First-principles data

| Formula | Case | Theory | Remark | Energy relative to the bulk hexagonal (P-3m1) phase and free H2O at 0 K [meV per cation] |
|---|---|---|---|---|
| free-standing (01-11) film of 6 cation layers cut from hexagonal (P-3m1) La2O3 | Miller indices referred to a 3.9 × 3.9 × 6.1 Å cell, 2×1 surface cell, 5 H$_{2}$O adsorbed per 55 Å² cell on each surface | PBEsol on r2SCAN+rVV10 geometries | not checked against measurements | -230.6 |